DFT results

According to DFT-PBEsol, Cs1 Ge1 I6 Sb1 [P312] (remark: doubtful) has a hole mass (harmonic mean over directions) of 3.478 m_e.